DFT results

Crystal; Symmetry; Functional; Remark; Result
Co1 Ni1 Si1 Zn1; F4̄3m; r2SCAN; doubtful; formation energy from the elements -0.32 eV atom⁻¹
Ge3 Pb2; C2/m; PET-OMAD-S (machine-learned potential); -; K_0 44 GPa
Al2 Ga1 Zn9; P1̄; WC; -; N(E) within ~0.4 eV of E_F 0.279 states/eV per atom
Ba3 Si5; P6̄2m; PBEsol; -; K_0 44 GPa